Simulation summary

Q: What does TASK give for O interstitial defect in the vicinity of the orthorhombic Hf0.5Zr0.5O2(100)/a-SiO2 interface (0.4 Å into the orthorhombic Hf0.5Zr0.5O2 from interface 1, bonded to 1 Hf + 2 O at charge +2, bonded to 1 Hf + 1 Si + 1 Zr at charge -2) (remark: one site in one model; the defect moves or rebonds away from this site; its depth differs with its charge; the same calculation in HSE06 missed its lab check)?
A: The (+1/0) charge transition level above the VBM of orthorhombic Hf0.5Zr0.5O2 is 0.79 eV.

Task: estimate the TASK result for H interstitial defect in the vicinity of the orthorhombic Hf0.5Zr0.5O2(100)/a-Al2O3 interface (6.5 Å deep on the o-Hf0.5Zr0.5O2 side of interface 1, +1 charge state bonded to 1 O, -1 charge state bonded to 1×Hf + 1×Zr) (remark: one site in one model; its depth differs with its charge; the same calculation in HSE06 missed its lab check).
Answer: (+1/-1) charge transition level above the VBM of orthorhombic Hf0.5Zr0.5O2 3.53 eV